Computed values

Formula	Space group	Case	Method	Result
BeSeTe3Zn3	Pmm2	-	vdW-DF3-opt2	cell volume per atom 25 Å3/atom
Ag2CoInPd	P3m1	biaxial ε∥ = +2.4%, (0001) plane	MACE-MPA-0 (machine-learned potential)	softest optical mode frequency at q = 0 (negative if unstable) 68.33 1/cm